Computed values

compound; symmetry; system; method; remark; result
BaZnTiSe₄(100) slab; P4/nbm, no. 125; thickness t = 16.3 Å; r2SCAN+D3(BJ); -; γ_surf 0.34 J/m^2
CePd₂Al₃In₅; Cm, no. 8; -; r2SCAN; -; ΔH_f -0.44 eV/atom
Ta2Se3; P21/m; (110) surface, 5.9 Å film; GAM; doubtful: the gap is so narrow that the bands may be crossed or inverted; theoretical minimum direct band gap 0.177 eV
BaLaCuTe3; Pnma; Se substituting for Te (site 2 of 3), 4.17% Se; optB88-vdW; -; "theoretical largest E_g near the Fermi energy 0.824 eV; theoretical energy gap between occupied and unoccupied states 0.824 eV"
stannite Cu₂HgSnS₄; -; point defect As_Cu, on 1 of 8 sublattice sites; PBEsol; -; energy of substitution 2.27 eV
Pd₄Zn₂GaSn; P4/mmm, no. 123; neutral point defect Ga_Zn (14-fold site), 32-atom cell, chemical potentials of the pure elements; r2SCAN+SOC; -; defect formation energy 0.25 eV
ScZrN2; P4/mmm; Mo substituting for Sc, 1 in 8; r2SCAN; -; "unit cell dimension a 3.206 Å; length of lattice vector c 4.515 Å; ⟨d⟩ from the doped site to its 6 NNs 2.310 Å; volume change per atom -0.779 %"
AgInSe2; R3m; (11-20) surface, 8.6 Å film; PBEsol; -; conduction band minimum below the vacuum level 4.77 eV
Ag₃PS₄; Pmn2₁, no. 31; point defect Cr_Ag (site 1 of 2), on 1 of 12 sublattice sites; LDA; -; "total magnetic moment per cell 5 μ_B; highest spin moment of any atom 4.122 μ_B"
Ti3Zr2C2N3; C2/m; -; MACE-MPA-0 (machine-learned potential); -; incompressibility 244 GPa
CdInPSe(11-20) slab; R3m, no. 160; thickness t = 10.5 Å; HSE06; -; conduction band minimum below the vacuum level 4.01 eV
K₂AgVS₄(010) slab; Fddd, no. 70; thickness t = 16.1 Å; LDA; doubtful: it includes the strain energy of another functional's geometry; γ_surf 0.30 J/m^2
La₂Zn₅Al₃; P-4m2, no. 115; neutral point defect Cᵢ, 30-atom cell, chemical potentials of the pure elements; HSE06; doubtful: it includes the strain energy of another functional's geometry; defect formation energy 1.58 eV
LaYCo₂(010) slab; Amm2, no. 38; thickness t = 6.0 Å; PBEsol+DMFT; -; theoretical electronic band gap 0.00 eV
LiVO₂; I4₁/amd, no. 141; neutral point defect v_O, 32 atoms per supercell; r2SCAN; -; "average displacement of first-nearest-neighbor atoms away from the defect site 0.016 Å; largest host-atom relaxation distance 0.155 Å"
Rb₂Pd₃S₄; Fddd, no. 70; -; r2SCAN+rVV10; doubtful: it includes the strain energy of another functional's geometry; ΔH_f -0.90 eV/atom
In7GaAs6Sb2; Pm; neutral Sb vacancy (next to 4 In), 32-atom cell, from the pure elements; SOGGA; doubtful: it includes the strain energy of another functional's geometry; defect formation energy 2.17 eV
ZrNbTe₄; P-3m1, no. 164; neutral point defect V_Zr, 24-atom cell, chemical potentials of the pure elements; HSE06+D3(BJ); doubtful: it includes the strain energy of another functional's geometry; defect formation energy 5.73 eV
SrCaAuAg(110) slab; F-43m, no. 216; thickness t = 5.2 Å; HISS; doubtful: it includes the strain energy of another functional's geometry; γ_surf 0.43 J/m^2
AgAsO₃; R-3, no. 148; -; PBEsol; -; ΔH_f -0.91 eV/atom
PtGaAl₄; Fddd, no. 70; -; r2SCAN+SOC; doubtful; near-Fermi-level density of states (DOS, window half-width ≈ 0.4 eV) 0.226 states/eV per atom
Y₃NbRu₄(110) slab; P4/mmm, no. 123; thickness t = 11.6 Å; HISS; doubtful: it includes the strain energy of another functional's geometry; γ_surf 1.93 J/m^2
BaPd₂Al; Pmmn, no. 59; -; r2SCAN; -; "unit cell dimension a 4.347 Å; unit-cell parameter b 6.989 Å; length of lattice vector c 6.294 Å; density ρ 6.551 g/cm³; avg. NN distance r_NN 2.763 Å; minimum interatomic distance 2.567 Å"
Mg₂C₃; C2/m, no. 12; point defect Ag_Mg, on 1 of 24 sublattice sites; r2SCAN+D3(BJ)-ATM; -; "total magnetic moment per cell 0.998 μ_B; highest spin moment of any atom 0.117 μ_B"